{"formula": "Cl on O's site in amorphous InGaZnO4", "case": "at an O site originally bonded to Ga at 1.83 Å, In at 2.11 Å, In at 2.18 Å, In at 2.27 Å", "xc": "DFT-HSE06", "remark": "a learned potential made the glass; not checked against measurements; one site in one model; a lower form of another sort isn't counted", "reaction energy of filling the O vacancy (negative if favourable) (from ½Cl2, charge 0 when empty and +1 when filled, Fermi level at the conduction band minimum) [eV]": -0.72, "reaction energy of filling the O vacancy (negative if favourable) (from ½Cl2, charge +2 when empty and +1 when filled, Fermi level at the conduction band minimum) [eV]": -1.32}
{"formula": "substitutional Cl at the O site in a-InGaZnO with In:Ga:Zn = 3:1:1", "case": "at an O site originally bonded to Zn at 2.07 Å, In at 2.12 Å, In at 2.16 Å, In at 2.22 Å", "xc": "DFT-r2SCAN", "remark": "a learned potential made the glass; not checked against measurements; one site in one model", "reaction energy of filling the O vacancy (negative if favourable) (from ½Cl2, charge 0 when empty and +1 when filled, Fermi level at the conduction band minimum) [eV]": -2.12, "reaction energy of filling the O vacancy (negative if favourable) (from ½Cl2, charge +2 when empty and +1 when filled, Fermi level at the conduction band minimum) [eV]": -1.83}
{"formula": "N on O's site in amorphous In-Ga-Zn oxide (In:Ga:Zn = 2:1:1)", "case": "at an O site originally bonded to Ga at 1.83 Å, Ga at 1.88 Å, In at 2.12 Å", "xc": "HSE06 (relaxed in HSE06)", "remark": "a learned potential made the glass; not checked against measurements, and a related check on crystals missed; one site in one model", "reaction energy of filling the O vacancy (negative if favourable) (from ½N2, charge 0 when empty and -1 when filled, Fermi level at the conduction band minimum) [eV]": 0.04, "reaction energy of filling the O vacancy (negative if favourable) (from ½N2, charge +2 when empty and -1 when filled, Fermi level at the conduction band minimum) [eV]": 0.53}
{"formula": "F_O defect in a-In-Ga-O (In/Ga = 3/1)", "case": "at an O site originally bonded to Ga at 1.85 Å, In at 2.17 Å, In at 2.31 Å, In at 2.32 Å", "xc": "DFT-HSE06", "remark": "a learned potential made the glass; not checked against measurements; one site in one model", "reaction energy of filling the O vacancy (negative if favourable) (from ½F2, charge 0 when empty and +1 when filled, Fermi level at the conduction band minimum) [eV]": -4.29, "reaction energy of filling the O vacancy (negative if favourable) (from ½F2, charge +2 when empty and +1 when filled, Fermi level at the conduction band minimum) [eV]": -4.32}
{"formula": "substitutional F at the O site in a-InGaZnO with In:Ga:Zn = 2:3:1", "case": "at an O site originally bonded to Ga at 1.86 Å, Ga at 1.87 Å, In at 2.30 Å", "xc": "DFT-r2SCAN", "remark": "a learned potential made the glass; not checked against measurements; one site in one model", "reaction energy of filling the O vacancy (negative if favourable) (from ½F2, charge 0 when empty and +1 when filled, Fermi level at the conduction band minimum) [eV]": -4.87, "reaction energy of filling the O vacancy (negative if favourable) (from ½F2, charge +2 when empty and +1 when filled, Fermi level at the conduction band minimum) [eV]": -4.65}
{"formula": "N_O defect in a-Ga-Zn-O (Ga/Zn = 1/2)", "case": "at an O site originally bonded to Ga at 1.92 Å, Zn at 1.96 Å, Zn at 1.99 Å, Zn at 2.09 Å", "xc": "HISS", "remark": "a learned potential made the glass; not checked against measurements, and a related check on crystals missed; one site in one model", "reaction energy of filling the O vacancy (negative if favourable) (from ½N2, charge 0 when empty and -1 when filled, Fermi level at the conduction band minimum) [eV]": -0.28, "reaction energy of filling the O vacancy (negative if favourable) (from ½N2, charge +2 when empty and -1 when filled, Fermi level at the conduction band minimum) [eV]": -1.72}
{"formula": "F on O's site in amorphous In-Ga oxide (In:Ga = 1:5)", "case": "at an O site originally bonded to Ga at 1.84 Å, Ga at 1.84 Å, Ga at 1.92 Å", "xc": "DFT-HSE06", "remark": "a learned potential made the glass; not checked against measurements; one site in one model", "reaction energy of filling the O vacancy (negative if favourable) (from ½F2, charge 0 when empty and +1 when filled, Fermi level at the conduction band minimum) [eV]": -3.41, "reaction energy of filling the O vacancy (negative if favourable) (from ½F2, charge +2 when empty and +1 when filled, Fermi level at the conduction band minimum) [eV]": -5.15}
{"formula": "N_O defect in a-Ga-Zn-O (Ga/Zn = 1/5)", "case": "at an O site originally bonded to Zn at 1.90 Å, Zn at 1.95 Å, Zn at 1.99 Å, Zn at 2.06 Å", "xc": "DD-PBE0", "remark": "a learned potential made the glass; not checked against measurements, and a related check on crystals missed; one site in one model", "reaction energy of filling the O vacancy (negative if favourable) (from ½N2, charge 0 when empty and -1 when filled, Fermi level at the conduction band minimum) [eV]": -0.64, "reaction energy of filling the O vacancy (negative if favourable) (from ½N2, charge +2 when empty and -1 when filled, Fermi level at the conduction band minimum) [eV]": -2.18}
{"formula": "F_O defect in a-In-Zn-O (In/Zn = 1/1)", "case": "at an O site originally bonded to Zn at 1.93 Å, In at 2.11 Å, In at 2.13 Å, In at 2.62 Å", "xc": "DFT-r2SCAN", "remark": "a learned potential made the glass; not checked against measurements; one site in one model", "reaction energy of filling the O vacancy (negative if favourable) (from ½F2, charge 0 when empty and +1 when filled, Fermi level at the conduction band minimum) [eV]": -4.67, "reaction energy of filling the O vacancy (negative if favourable) (from ½F2, charge +2 when empty and +1 when filled, Fermi level at the conduction band minimum) [eV]": -4.35}
{"formula": "Cl_O defect in a-Ga-Zn-O (Ga/Zn = 2/1)", "case": "at an O site originally bonded to Ga at 1.82 Å, Ga at 1.84 Å, Zn at 1.95 Å", "xc": "DFT-HSE06", "remark": "a learned potential made the glass; not checked against measurements; one site in one model; includes a lasting rearrangement of the glass", "reaction energy of filling the O vacancy (negative if favourable) (from ½Cl2, charge 0 when empty and +1 when filled, Fermi level at the conduction band minimum) [eV]": -0.75, "reaction energy of filling the O vacancy (negative if favourable) (from ½Cl2, charge +2 when empty and +1 when filled, Fermi level at the conduction band minimum) [eV]": -1.91}
{"formula": "N_O defect in a-In-Ga-O (In/Ga = 1/1)", "case": "at an O site originally bonded to In at 2.05 Å, In at 2.06 Å, In at 2.09 Å", "xc": "DD-PBE0", "remark": "a learned potential made the glass; not checked against measurements, and a related check on crystals missed; one site in one model", "reaction energy of filling the O vacancy (negative if favourable) (from ½N2, charge 0 when empty and -1 when filled, Fermi level at the conduction band minimum) [eV]": 0.77, "reaction energy of filling the O vacancy (negative if favourable) (from ½N2, charge +2 when empty and -1 when filled, Fermi level at the conduction band minimum) [eV]": -1.29}
{"formula": "substitutional N at the O site in a-InGaZnO with In:Ga:Zn = 3:2:1", "case": "at an O site originally bonded to In at 2.08 Å, In at 2.13 Å, In at 2.27 Å", "xc": "DD-PBE0", "remark": "a learned potential made the glass; not checked against measurements, and a related check on crystals missed; one site in one model", "reaction energy of filling the O vacancy (negative if favourable) (from ½N2, charge 0 when empty and -1 when filled, Fermi level at the conduction band minimum) [eV]": 0.33, "reaction energy of filling the O vacancy (negative if favourable) (from ½N2, charge +2 when empty and -1 when filled, Fermi level at the conduction band minimum) [eV]": -0.97}
{"formula": "substitutional Cl at the O site in a-InGaZnO with In:Ga:Zn = 1:2:1", "case": "at an O site originally bonded to Ga at 1.95 Å, Ga at 1.98 Å, Zn at 2.03 Å, In at 2.16 Å", "xc": "HSE06 (relaxed in HSE06)", "remark": "a learned potential made the glass; not checked against measurements; one site in one model", "reaction energy of filling the O vacancy (negative if favourable) (from ½Cl2, charge 0 when empty and +1 when filled, Fermi level at the conduction band minimum) [eV]": -1.84, "reaction energy of filling the O vacancy (negative if favourable) (from ½Cl2, charge +2 when empty and +1 when filled, Fermi level at the conduction band minimum) [eV]": -2.32}
{"formula": "F on O's site in amorphous In-Zn oxide (In:Zn = 1:5)", "case": "at an O site originally bonded to Zn at 1.94 Å, Zn at 1.94 Å, Zn at 2.03 Å, Zn at 2.14 Å", "xc": "HISS", "remark": "a learned potential made the glass; not checked against measurements; one site in one model", "reaction energy of filling the O vacancy (negative if favourable) (from ½F2, charge 0 when empty and +1 when filled, Fermi level at the conduction band minimum) [eV]": -4.99, "reaction energy of filling the O vacancy (negative if favourable) (from ½F2, charge +2 when empty and +1 when filled, Fermi level at the conduction band minimum) [eV]": -4.59}
{"formula": "N on O's site in amorphous In-Ga-Zn oxide (In:Ga:Zn = 2:1:2)", "case": "at an O site originally bonded to Ga at 1.90 Å, In at 2.04 Å, In at 2.11 Å", "xc": "HISS", "remark": "a learned potential made the glass; not checked against measurements, and a related check on crystals missed; one site in one model", "reaction energy of filling the O vacancy (negative if favourable) (from ½N2, charge 0 when empty and -1 when filled, Fermi level at the conduction band minimum) [eV]": 0.08, "reaction energy of filling the O vacancy (negative if favourable) (from ½N2, charge +2 when empty and -1 when filled, Fermi level at the conduction band minimum) [eV]": -0.11}
{"formula": "N_O defect in a-In-Zn-O (In/Zn = 1/2)", "case": "mean over sites", "xc": "DFT-HSE06", "remark": "a learned potential made the glass; not checked against measurements, and a related check on crystals missed", "reaction energy of filling the O vacancy (negative if favourable) (from ½N2, charge 0 when empty and -1 when filled, Fermi level at the conduction band minimum) [eV]": 1.10, "reaction energy of filling the O vacancy (negative if favourable) (from ½N2, charge +2 when empty and -1 when filled, Fermi level at the conduction band minimum) [eV]": 1.28}
{"formula": "F_O defect in a-In-Ga-O (In/Ga = 2/1)", "case": "at an O site originally bonded to Ga at 1.87 Å, Ga at 1.89 Å, In at 2.41 Å, In at 2.47 Å", "xc": "DD-PBE0", "remark": "a learned potential made the glass; not checked against measurements; one site in one model", "reaction energy of filling the O vacancy (negative if favourable) (from ½F2, charge 0 when empty and +1 when filled, Fermi level at the conduction band minimum) [eV]": -4.07, "reaction energy of filling the O vacancy (negative if favourable) (from ½F2, charge +2 when empty and +1 when filled, Fermi level at the conduction band minimum) [eV]": -4.15}
{"formula": "substitutional F at the O site in a-InGaZnO with In:Ga:Zn = 1:1:2", "case": "at an O site originally bonded to Ga at 1.79 Å, Ga at 1.85 Å, Zn at 1.94 Å", "xc": "DFT-r2SCAN", "remark": "a learned potential made the glass; not checked against measurements; one site in one model", "reaction energy of filling the O vacancy (negative if favourable) (from ½F2, charge 0 when empty and +1 when filled, Fermi level at the conduction band minimum) [eV]": -4.08, "reaction energy of filling the O vacancy (negative if favourable) (from ½F2, charge +2 when empty and +1 when filled, Fermi level at the conduction band minimum) [eV]": -3.76}
{"formula": "N_O defect in a-Ga-Zn-O (Ga/Zn = 5/1)", "case": "at an O site originally bonded to Ga at 1.87 Å, Ga at 1.93 Å, Ga at 1.95 Å", "xc": "HSE06 (relaxed in HSE06)", "remark": "a learned potential made the glass; not checked against measurements, and a related check on crystals missed; one site in one model", "reaction energy of filling the O vacancy (negative if favourable) (from ½N2, charge 0 when empty and -1 when filled, Fermi level at the conduction band minimum) [eV]": -0.88, "reaction energy of filling the O vacancy (negative if favourable) (from ½N2, charge +2 when empty and -1 when filled, Fermi level at the conduction band minimum) [eV]": -1.70}
{"formula": "substitutional F at the O site in a-InGaZnO with In:Ga:Zn = 1:3:2", "case": "at an O site originally bonded to Ga at 1.86 Å, Ga at 1.89 Å, In at 2.19 Å", "xc": "DFT-r2SCAN", "remark": "a learned potential made the glass; not checked against measurements; one site in one model", "reaction energy of filling the O vacancy (negative if favourable) (from ½F2, charge 0 when empty and +1 when filled, Fermi level at the conduction band minimum) [eV]": -4.81, "reaction energy of filling the O vacancy (negative if favourable) (from ½F2, charge +2 when empty and +1 when filled, Fermi level at the conduction band minimum) [eV]": -5.13}
{"formula": "substitutional N at the O site in a-InGaZnO with In:Ga:Zn = 1:4:1", "case": "at an O site originally bonded to Zn at 1.96 Å, Zn at 1.98 Å, Ga at 2.02 Å, In at 2.17 Å", "xc": "DFT-HSE06", "remark": "a learned potential made the glass; not checked against measurements, and a related check on crystals missed; one site in one model", "reaction energy of filling the O vacancy (negative if favourable) (from ½N2, charge 0 when empty and -1 when filled, Fermi level at the conduction band minimum) [eV]": -0.28, "reaction energy of filling the O vacancy (negative if favourable) (from ½N2, charge +2 when empty and -1 when filled, Fermi level at the conduction band minimum) [eV]": -0.63}
{"formula": "N on O's site in amorphous In-Ga-Zn oxide (In:Ga:Zn = 5:1:3)", "case": "at an O site originally bonded to Zn at 1.90 Å, Zn at 2.10 Å, In at 2.11 Å, In at 2.15 Å", "xc": "DD-PBE0", "remark": "a learned potential made the glass; not checked against measurements, and a related check on crystals missed; one site in one model", "reaction energy of filling the O vacancy (negative if favourable) (from ½N2, charge 0 when empty and -1 when filled, Fermi level at the conduction band minimum) [eV]": 0.63, "reaction energy of filling the O vacancy (negative if favourable) (from ½N2, charge +2 when empty and -1 when filled, Fermi level at the conduction band minimum) [eV]": -0.09}
{"formula": "F_O defect in a-In-Ga-O (In/Ga = 1/2)", "case": "at an O site originally bonded to Ga at 1.78 Å, In at 2.05 Å, In at 2.12 Å", "xc": "HISS", "remark": "a learned potential made the glass; not checked against measurements; one site in one model", "reaction energy of filling the O vacancy (negative if favourable) (from ½F2, charge 0 when empty and +1 when filled, Fermi level at the conduction band minimum) [eV]": -3.92, "reaction energy of filling the O vacancy (negative if favourable) (from ½F2, charge +2 when empty and +1 when filled, Fermi level at the conduction band minimum) [eV]": -6.09}
{"formula": "N_O defect in a-In-Zn-O (In/Zn = 2/1)", "case": "at an O site originally bonded to In at 2.10 Å, In at 2.18 Å, In at 2.26 Å, In at 2.26 Å", "xc": "HSE06 (relaxed in HSE06)", "remark": "a learned potential made the glass; not checked against measurements, and a related check on crystals missed; one site in one model", "reaction energy of filling the O vacancy (negative if favourable) (from ½N2, charge 0 when empty and -1 when filled, Fermi level at the conduction band minimum) [eV]": 1.21, "reaction energy of filling the O vacancy (negative if favourable) (from ½N2, charge +2 when empty and -1 when filled, Fermi level at the conduction band minimum) [eV]": 1.91}